| Formula | Symmetry | Method | Remark | CTE perpendicular to c at 300 K [ppm/°C] | Linear thermal expansivity along c at 300 K [ppm/°C] |
|---|---|---|---|---|---|
| TiRu2Ge | P4/mmm | DFT-PBEsol | doubtful: the k-mesh, or the interpolation on it, may be too coarse | 6.867 | 8.970 |